Compound, System, Theory, Remark, Result
amorphous In-Ga oxide (In:Ga = 1:5), "13 O atoms (those within 4 Å of the defect) at an O vacancy holding one H (charge +1; as H on metal; the missing O was bonded to 3 Ga; nearest metals Ga at 1.8 Å, Ga at 2.2 Å, Ga at 2.3 Å, Ga at 2.8 Å and Ga at 3.4 Å)", DFT-r2SCAN, "not checked against measurements; a learned potential made the glass; without the cell's charged background, about 0.2 eV higher per unit of positive charge", "mean O 1s ΔBE (initial state, same atoms, defective minus defect-free) 0.21 eV"
amorphous Ga-Zn oxide (Ga:Zn = 1:2), "12 O atoms (those within 4 Å of the defect) at an O vacancy holding one H (charge +1; as H on metal; the missing O was bonded to 2 Ga and 1 Zn; nearest metals Ga at 1.8 Å, Zn at 1.9 Å, Zn at 2.5 Å, Ga at 3.2 Å and Zn at 3.6 Å)", DFT-r2SCAN, "not checked against measurements; a learned potential made the glass; includes a lasting rearrangement of the glass; without the cell's charged background, about 0.2 eV higher per unit of positive charge", "mean O 1s ΔBE (initial state, same atoms, defective minus defect-free) 0.14 eV"
amorphous InGaZnO4, "96 O atoms, defect-free, quenched sample 7", DFT-r2SCAN, not checked against measurements; a learned potential made the glass, "mean initial-state ΔEB(O 1s) for the 3 sites with 3 In + 1 Zn coordination (zero at the mean of all O sites) 0.10 eV; mean initial-state ΔEB(O 1s) for the 8 sites with 1 In + 2 Ga coordination (zero at the mean of all O sites) -0.04 eV; mean initial-state O 1s BE shift from the all-site mean for the 4 sites with 1 In, 2 Ga and 1 Zn nearest neighbours 0.23 eV; mean initial-state O 1s BE shift from the all-site mean for the 10 sites with 1 In, 1 Ga and 1 Zn nearest neighbours -0.33 eV; mean initial-state O 1s BE shift from the all-site mean for the 17 sites with 1 In, 1 Ga and 2 Zn nearest neighbours 0.01 eV; mean initial-state ΔEB(O 1s) for the 3 sites with 1 In + 2 Zn coordination (zero at the mean of all O sites) -0.59 eV"
"gallium zinc oxide (amorphous, 2 Ga per 1 Zn)", "11 O atoms (those within 4 Å of the defect) at interstitial H (charge -1; as H on metal; nearest metals Ga at 1.6 Å, Ga at 1.9 Å, Ga at 2.6 Å, Zn at 2.7 Å and Zn at 3.2 Å)", DFT-r2SCAN, "not checked against measurements; a learned potential made the glass; usually not the lowest form at this charge; without the cell's charged background, about 0.2 eV higher per unit of positive charge", "mean O 1s ΔBE (initial state, same atoms, defective minus defect-free) -0.02 eV"
amorphous In-Zn oxide (In:Zn = 1:3), "16 O atoms (those within 4 Å of the defect) at an O vacancy holding two H (charge 0; as two H on metals; the missing O was bonded to 1 In and 3 Zn; nearest metals Zn at 2.1 Å, Zn at 2.1 Å, Zn at 2.3 Å, In at 2.3 Å and Zn at 3.2 Å)", DFT-r2SCAN, not checked against measurements; a learned potential made the glass, "mean O 1s ΔBE (initial state, same atoms, defective minus defect-free) 0.01 eV"
amorphous phase of In-Ga-Zn-O with 1:1:4 cation stoichiometry, "11 non-hydroxyl O atoms (those within 4 Å of the defect) at interstitial H (charge +1; as a hydroxyl; nearest metals In at 2.5 Å, Zn at 2.5 Å, Zn at 2.5 Å, Zn at 2.7 Å and In at 2.8 Å)", DFT-r2SCAN, "not checked against measurements; a learned potential made the glass; includes a lasting rearrangement of the glass; without the cell's charged background, about 0.2 eV higher per unit of positive charge", "mean O 1s ΔBE (initial state, same atoms, defective minus defect-free) 0.10 eV"
amorphous In2O3 with an amorphous HfO2 overlayer, model's 8 O atoms bonded to two In and one Hf in the amorphous In2O3 in a stack, PBEsol on HSE06 geometries, atoms' shifts narrowly missed their lab check; one small model of the interface, mean initial-state O 1s binding energy shift relative to the average in the amorphous In2O3 interior -0.19 eV; minimum initial-state O 1s core-level shift relative to the mean line inside the amorphous In2O3 -0.40 eV; highest initial-state O 1s binding energy shift with respect to the average inside the a-In2O3 0.09 eV
amorphous phase of In-Ga-Zn-O with 4:1:1 cation stoichiometry, "11 O atoms (those within 4 Å of the defect) at an O vacancy (charge +2; the missing O was bonded to 1 In, 1 Ga and 2 Zn; nearest metals In at 2.3 Å, Zn at 2.4 Å, Zn at 2.5 Å, Ga at 3.1 Å and Zn at 3.2 Å)", DFT-r2SCAN, "not checked against measurements; a learned potential made the glass; includes a lasting rearrangement of the glass; without the cell's charged background, about 0.2 eV higher per unit of positive charge", "mean O 1s ΔBE (initial state, same atoms, defective minus defect-free) 0.12 eV"
amorphous phase of In-Ga-Zn-O with 1:3:6 cation stoichiometry, "12 O atoms (those within 4 Å of the defect) at an O vacancy (charge 0; the missing O was bonded to 2 In, 1 Ga and 1 Zn; nearest metals Zn at 1.8 Å, In at 1.8 Å, Ga at 2.3 Å, In at 2.6 Å and Zn at 3.3 Å)", DFT-r2SCAN, not checked against measurements; a learned potential made the glass; it may ionize in a larger cell, "mean O 1s ΔBE (initial state, same atoms, defective minus defect-free) 0.09 eV"
amorphous phase of In-Ga-Zn-O with 1:1:2 cation stoichiometry, "11 non-hydroxyl O atoms (those within 4 Å of the defect) at interstitial H (charge -1; as a hydroxyl; nearest metals Zn at 2.4 Å, Zn at 2.5 Å, In at 2.7 Å, Zn at 2.8 Å and Zn at 3.3 Å)", DFT-r2SCAN, "not checked against measurements; a learned potential made the glass; metals trap two of the electrons, and in HSE06 such forms are almost never as stable as charge +1; includes a lasting rearrangement of the glass; without the cell's charged background, about 0.2 eV higher per unit of positive charge", "mean O 1s ΔBE (initial state, same atoms, defective minus defect-free) 0.10 eV"
amorphous phase of In-Ga-Zn-O with 1:2:1 cation stoichiometry, "15 non-hydroxyl O atoms (those within 4 Å of the defect) at interstitial H (charge -1; as a hydroxyl; nearest metals Zn at 2.5 Å, Zn at 2.5 Å, Zn at 2.5 Å, Ga at 3.2 Å and Ga at 3.2 Å)", DFT-r2SCAN, "not checked against measurements; a learned potential made the glass; metals trap two of the electrons, and in HSE06 such forms are almost never as stable as charge +1; includes a lasting rearrangement of the glass; without the cell's charged background, about 0.2 eV higher per unit of positive charge", "mean O 1s ΔBE (initial state, same atoms, defective minus defect-free) 0.14 eV"
"indium zinc oxide (amorphous, 1 In per 5 Zn)", "10 non-hydroxyl O atoms (those within 4 Å of the defect) at interstitial H (charge +1; as a hydroxyl; nearest metals Zn at 2.4 Å, In at 2.8 Å, Zn at 2.8 Å, Zn at 2.8 Å and In at 2.9 Å)", DFT-r2SCAN, "not checked against measurements; a learned potential made the glass; includes a lasting rearrangement of the glass; without the cell's charged background, about 0.2 eV higher per unit of positive charge", "mean O 1s ΔBE (initial state, same atoms, defective minus defect-free) -0.04 eV"
amorphous In-Ga-Zn oxide (In:Ga:Zn = 2:2:1), "14 O atoms (those within 4 Å of the defect) at interstitial H (charge -1; as H on metal; nearest metals Zn at 1.6 Å, In at 2.0 Å, In at 3.3 Å, Ga at 3.4 Å and In at 3.6 Å)", DFT-r2SCAN, "not checked against measurements; a learned potential made the glass; usually not the lowest form at this charge; includes a lasting rearrangement of the glass; without the cell's charged background, about 0.2 eV higher per unit of positive charge", "mean O 1s ΔBE (initial state, same atoms, defective minus defect-free) -0.10 eV"
amorphous phase of In-Ga-Zn-O with 5:1:3 cation stoichiometry, "15 O atoms (those within 4 Å of the defect) at an O vacancy holding one H (charge -1; as H on metal; the missing O was bonded to 1 Ga and 2 Zn; nearest metals Zn at 2.0 Å, Zn at 2.0 Å, Ga at 2.1 Å, In at 2.6 Å and Ga at 3.3 Å)", DFT-r2SCAN, "not checked against measurements; a learned potential made the glass; metals trap two of the electrons, and in HSE06 such forms are almost never as stable as charge +1; without the cell's charged background, about 0.2 eV higher per unit of positive charge", "mean O 1s ΔBE (initial state, same atoms, defective minus defect-free) -0.05 eV"
amorphous phase of In-Ga-Zn-O with 4:2:3 cation stoichiometry, "10 non-hydroxyl O atoms (those within 4 Å of the defect) at interstitial H (charge +1; as a hydroxyl; nearest metals In at 2.7 Å, Ga at 2.7 Å, In at 2.8 Å, In at 2.8 Å and Ga at 3.2 Å)", DFT-r2SCAN, "not checked against measurements; a learned potential made the glass; without the cell's charged background, about 0.2 eV higher per unit of positive charge", "mean O 1s ΔBE (initial state, same atoms, defective minus defect-free) 0.06 eV"
amorphous ZrO2 between TiN(001) electrodes with 5.2 more O per nm², model's 44 O atoms bonded to three Zr in the amorphous ZrO2 in a stack, PBEsol on r2SCAN geometries, atoms' shifts narrowly missed their lab check; one small model of the interface; the shift's zero is unsure by a few tenths of an eV, average initial-state O 1s core-level shift relative to the mean line in amorphous ZrO2 3 to 5.5 Å from the metal -0.10 eV; lower end of the range of initial-state O 1s XPS shifts relative to the mean line 3 to 5.5 Å away from the metal in amorphous ZrO2 -0.50 eV; highest oxygen 1s core-level binding-energy shift (initial state) from the average over the amorphous ZrO2 region 3 to 5.5 Å from the metal 0.22 eV